Calculated properties

compound  space group  system  method  remark  highest-frequency Γ mode without LO–TO splitting [1/cm]
CaMgRh2N2  P4/mmm, No. 123  -  PET-OMAD-S (machine-learned potential)  without LO-TO splitting  756
Zr4Fe2Pd2Bi3Sb  C2, No. 5  -  DFT (PBEsol)  without LO-TO splitting  242
1T-hafnium(IV) selenide  -  ε_[11-20] = -0.8%, uniaxial  rev-vdW-DF2  without LO-TO splitting  216
Cs2Cd2SSe2  C2/m, No. 12  (100) biaxial strain, ε = +2%  DFT-LDA  without LO-TO splitting  340
NbSTe  P3m1, No. 156  -  rVV10  without LO-TO splitting  321
Sr2AuZn  Amm2  -  PET-MAD-S 1.6 (machine-learned potential)  without LO-TO splitting  136
CaAgPO4  I-4, No. 82  -  DFT (PBEsol)  without LO-TO splitting  985
CaZr2TeO8  Cmmm, No. 65  -  HSEsol  without LO-TO splitting  828
AuCuZn4  C2/m, No. 12  -  DFT (PBEsol)  without LO-TO splitting  208
TiIrSi2  Pmn21, No. 31  -  DFT (PBEsol)  without LO-TO splitting  417
ordered LiIn0.5Al0.5Se2  I-4, No. 82  -  PET-OMAD-S+D3(BJ) (machine-learned potential)  without LO-TO splitting  399
Ga4Al2N4SbP  Cm, No. 8  under biaxial strain of +3% in the (100) plane, other dimensions fixed  PET-OMat-S (machine-learned potential)  without LO-TO splitting  573
InAu2AsTe4  P1, No. 1  -  r2SCAN meta-GGA  without LO-TO splitting  194
Ba2HFCl2  P-4m2, No. 115  -  HSE06 hybrid DFT  without LO-TO splitting  832
Ni2CuAl  I4/mmm, No. 139  (001) biaxial strain, ε = +0.5%  HSE06 hybrid DFT  without LO-TO splitting  316
CaRhAl  P-62m, No. 189  -  PET-MAD-S 1.6 (machine-learned potential)  without LO-TO splitting  339